crystal	symmetry	functional	shear modulus G [GPa]	Young's modulus (Y) [GPa]
Mo3S7Cl4	No. 14	r2SCAN+rVV10	8	22
AsIO5	No. 9	r²SCAN	14	38
CuZr2S4	No. 227	r2SCAN+rVV10	33	90
cobalt(II) pyrophosphate	No. 14	r2SCAN+U	56	144
SmBiTe3	No. 160	r2SCAN+rVV10	19	47
KHo(CO3)2	C2/c	r²SCAN	28	74
Zr5Hg2In	No. 139	r²SCAN	46	120
Li2Ag5Cd5	C2/m	r2SCAN+rVV10	25	68
Th4GeAs3	Pm-3m	r²SCAN	54	138
Y2Rh2Zn	No. 71	r²SCAN	35	96
Ti(NO3)4	P21/c	r2SCAN+rVV10	7	19
FeCo4Al	No. 129	r²SCAN	104	263